Calculated properties

[rev-vdW-DF2] ordered Si₃.₅Ge₀.₅C₃ [R3m, No. 160], at 2 gigapascals: calculated bandgap energy = 0.00 eV